First-principles data

- Gd7O16Sc8V (R-3m): DFT (r2SCAN) shear modulus 54 GPa, Young's modulus 140 GPa
- Ga8As7P (F-43m), As on Ga's site: the study of a defect in DD-RSH-CAM (with r²SCAN's lattice and size correction) defect's donor level by DD-RSH-CAM, below the conduction-band bottom 0.80 eV, defect's deepest level by DD-RSH-CAM, from the nearer band edge 0.80 eV
- Cu2HgSnS4 (I-42m): r²SCANh energy of formation -0.42 eV/atom
- Ni3Te4 (C2/m): r²SCAN+rVV10 density 8.12 g/cm³, energy above competing phases 19 meV/atom, cohesive energy 3.75 eV/atom, states at Fermi level 0.53 per eV per atom
- Mg7O24Si8 (C2/m): DD-RSH-CAM calculated band gap 9.00 eV
- CGa2V3 (P4132): DFT (r2SCAN) net moment 0.00 μB/atom
- CaFeO2 (P-421m), fluorine interstitial (F_{i}): r²SCAN+U (remark: with the framework broken) binding energy of one added F atom 2.74 eV
- In3Se4 (R-3m), (0001)-oriented surface: r²SCAN+rVV10 work function 4.14 eV
- Os2ScZr (Fm-3m), (110)-oriented surface: the study of adsorption in HSE06+D4 (starting from r²SCAN's structures) adsorption energy of CO by HSE06+D4 -3.24 eV
- AlVO4 (P-1): hybrid DFT (HSE06) calculated least direct gap 4.76 eV
- SnGeO4 (Cmmm): hybrid DFT (HSE06) calculated band gap 2.93 eV
- Hf3N4Sc (Pm-3m), fluorine interstitial (F_{i}): DFT (r2SCAN) binding energy of one added F atom 0.11 eV, volume that one added F atom takes up 11.9 Å³, change of the cell's net moment with one F atom added 0.00 μB
- Fe3MnNb2 (P63/mmc), double counting: fixed, kelvin: 600: r²SCAN+DMFT at 600 K with a fixed double counting, paramagnetic paramagnet's gap by DMFT 0.0 eV, paramagnet's largest lasting local moment along one axis by DMFT 0.61 μB, largest instantaneous local moment along one axis by DMFT 2.17 μB
- CoFe3Nb2 (P63/mmc), element: Fe: DFT (r2SCAN) range of the isomer shifts of ⁵⁷Fe's sites 0.00 mm/s, quadrupole splitting of ⁵⁷Fe 0.57 mm/s
- CrGaNiO4 (P4122): r²SCAN+U density 5.74 g/cm³, energy above competing phases -29 meV/atom
- Ga5O8Zn (F-43m): DFT (r2SCAN) density 6.06 g/cm³, energy above competing phases 103 meV/atom, cohesive energy 4.64 eV/atom, states at Fermi level 0.08 per eV per atom